Computed values

Calculations on Hf₂Zr₄FeSn₂ (Amm2, orthorhombic) with HISS yield a theoretical band gap of 0.00 eV.

Calculations on VIn2AlO6 (R3) with GGA-PBEsol yield a volume of 10.6 Å³ per atom.

With SevenNet-l3i5 (machine-learned potential), we obtain for Zn₂Al₂N₂SO (Pm, monoclinic) a lowest optical phonon at the zone centre (negative if imaginary) of 80.43 cm⁻¹.

Calculations on Pt₄Cu₅Al₃ (P3m1, trigonal) (cell parameters taken from Ag₄Cu₅Al₃) with HISS+SOC yield a theoretical band gap of 0.00 eV.